DFT results

crystal; space group; method; remark; electron band mass [m_e]
LiBeSb; P4/nmm, tetragonal; PBEsol+D3(BJ); doubtful; 0.26